surface reaction CCHCHCHCO_ads → CHCHCHC_ads + CO_ads over Ir(100); rev-vdW-DF2; C–C separation in the transition state of the bond undergoing scission 1.71 Å; abs(ν_imag) at the TS, rigid slab 317 cm-1; net Bader charge of the adsorbate at the transition state -0.66 e; ZPE difference between transition state and initial state -0.02 eV